Ca3Au [Pnma] by DFT (r2SCAN) -> imaginary dielectric function ε_2 (interband only) at 0.5 eV 83, imaginary dielectric function ε_2 (interband only) at 0.75 eV 47, imaginary dielectric function ε_2 (interband only) at 1 eV 26, imaginary dielectric function ε_2 (interband only) at 1.25 eV 14, imaginary dielectric function ε_2 (interband only) at 1.5 eV 11, imaginary dielectric function ε_2 (interband only) at 2 eV 6.7